rhodium aluminide (RhAl) (#221), Ni at the Rh position / RPBE + defect scattering theory (remark: not checked against measurements) / residual resistivity increase per at.% of defects, dilute limit: 5.06 μΩ cm per at.%
silicon (Si), substitutional As impurity next to a native Si interstitial, charge +1, C1 but nearly Cs symmetry, atom: the defect's Si, with 6 Si and 1 As as neighbours / HSE06 at r2SCAN's lattice (remark: the structure may be metastable in r2SCAN; further local modes may be missing) / highest single-atom vibrational wavenumber in a 64-site cell with one k-point and all other atoms frozen: 364 cm^-1
aluminum nitride (AlN), Ti in an interstitial position, chemical potentials referenced to the elemental phases / rev-vdW-DF2 with HSE06 band edges (remark: a lower state may be missing; not checked against measurements) / defect formation enthalpy with the Fermi energy at midgap: 6.10 eV / stable charge state q at midgap EF: 2 e
the gas-phase dissociation Se(NHMe)2⁺ → Se(NHMe)⁺ + NHMe / ωB97M-V//ωB97X-D3(BJ) (remark: not checked against measurements) / dissociation energy at 0 K: 2.56 eV
antipolar orthorhombic (Pbca) HfO2 with Sr on 3.12% of the cation sites and compensating vacancies on 1.56% of the O sites, clamped to the polar phase's (111) plane at 0% biaxial strain, in its own lowest orientation, one quasi-random Hf31SrO63 cell / DFT-r2SCAN (remark: not checked against measurements) / energy above the polar Pca2_1 film: -16.0 meV per formula unit
(0001) GaN capped with HfO2, O atom (bonded to 1 Ga at 1.91 Å and 2 Hf at 2.08 to 2.19 Å; 1.0 Å into the amorphous HfO2 from the interface at the Ga face (0001) of GaN) in a stack / PBEsol ΔSCF on HSE06 geometries (remark: atoms' shifts narrowly missed their lab check; one small model of the interface) / O 1s binding energy shift relative to the average inside the amorphous HfO2: 0.22 eV / ΔEB(O 1s, initial state) relative to the amorphous HfO2 interior mean: 0.26 eV / final-state term of ΔEB(O 1s) relative to the mean line inside the a-HfO2: -0.04 eV
bare (0001)-oriented ruthenium surface, Si atom (in SiH; bonded to H, and to 3 Ru of the surface) of reacted SiH4 (split into SiH (on Ru) and 3 × H (on Ru)), coverage 0.99 × 10¹⁴ cm⁻² / PBEsol ΔSCF on r2SCAN+rVV10 geometries (remark: not checked against measurements; other products may be lower) / Si 2p3/2 BE shift from Si with 4 bonded H neighbors in SiH4 vapor (WF of the adsorbate-free surface added): -2.61 eV
wurtzite Al0.75Sc0.25N with Hf on 6.25% of the cation sites and compensating vacancies on 2.08% of the cation sites, (0001) film at 0% biaxial strain, one quasi-random Al32Sc12Hf3N48 cell / DFT (LDA) (remark: the same calculation in r2SCAN+rVV10 missed its lab check) / kt²: 24.8 %
a-In-Ga-Zn-O (In:Ga:Zn = 2:2:1) containing an F_i defect, EF = E_CBM, μ = ½E(F2) / HISS (remark: a learned potential made the glass; not checked against measurements) / root-mean-square deviation of the formation energy from its site average, charge -1: 0.39 eV
hydroxylated α-Al2O3(0001) surface with 15.3 bridging OH groups per nm², surface O atom (bonded to H and Al, and to Al of the adsorbate; donating 2 H bonds to O; 0.2 Å above the adsorbate-free surface's top heavy atom) beside the adsorbed product of the step O-H* + O-AlEt2* → (O)2AlEt* + C2H6 (earlier: AlEt3 monomer binds at O-H and loses Et as C2H6), coverage 0.73 × 10¹⁴ cm⁻² / r2SCAN+rVV10 (remark: the product may have lower forms) / O-H bond distance: 0.98 Å / O-Al bond distance: 1.87 Å / oxygen–aluminum bond distance to the adsorbate: 1.87 Å / shortest H···O distance as hydrogen-bond donor: 2.06 Å
reduced-density amorphous InGaZnO4 (ρ = 5.24 g cm⁻³), interstitial H (charge 0; as H on metal; nearest metals Zn at 1.7 Å, In at 2.2 Å, Zn at 2.5 Å, Ga at 2.8 Å and In at 3.1 Å) / LAK on r2SCAN geometries (remark: not checked against measurements; a learned potential made the glass; the structure isn't a minimum in HSE06; this form is never the stable one in HSE06) / standard deviation of the full EPR spectrum due to In, Ga and H hyperfine splittings: 17.3 mT / standard deviation of the complete electron paramagnetic resonance line shape from hyperfine coupling to all indium, gallium and hydrogen nuclei but the single largest contributor: 12.1 mT / spin participation ratio (as a fraction of a cell of about 170 atoms): 0.048
the aqueous equilibrium [Zn(C5H7O2)(H2O)4]⁺ ⇌ [Zn(C5H7O2)(OH)(H2O)3] + H⁺, ligand, in any protonation state: acetylacetonate / ωB97M-V/SMD//B3LYP-D4 with 12 explicit outer waters plus a DLPNO-CCSD(T) correction found without them (remark: the same calculation in ωB97M-V/SMD missed its lab check; the method's mean absolute error on like measurements is 1.9 log units) / pK_a at 25 °C: 8.9